Computed values

r2SCAN gives the barium silver indium selenide BaAg2InSe4 (space group No. 121) an average DOS within approximately ±0.2 eV of the Fermi level of 0.333 states/eV per atom.

PBEsol predicts that MgTi2TaO6 (space group R3) (+0.8% biaxial strain in the (0001) plane) (remark: doubtful: the average over energy may be far from the value at the Fermi level itself, and can even change the other way) has an average DOS within approximately ±0.2 eV of the Fermi level of 0.445 states/eV per atom.

PET-OMat-S (machine-learned potential) predicts that GaB4P5 (space group No. 160) has a bulk modulus of 126 GPa.

HSE06 gives trigonal BaSi2 (space group No. 164) a calculated band gap of 0.00 eV. As measured, BaSi2 (orthorhombic) has a band gap of 1.3 eV (polycrystal, resistivity vs temperature).

AM05 gives Al7P3As3Sb (space group No. 44) (remark: doubtful) a hole effective mass (harmonic mean over directions) of 0.389 m_0.

HSE06 predicts that In3AlNP3 (space group No. 38) (in the Ga3AlNP3 lattice) has a calculated smallest direct gap of 0.511 eV.

LDA (VWN) gives the Pt-Sn compound PtSn (space group No. 221) (remark: doubtful: it includes the strain energy of another functional's geometry) a ΔE (vs. P63/mmc phase) of 379.4 meV per atom.

BLYP predicts that Pt2Pd8MgInGe2 (space group I4/mmm) (+3.6% biaxial strain in the (001) plane, other dimensions held) has an average DOS within approximately ±0.4 eV of the Fermi level of 0.554 states/eV per atom.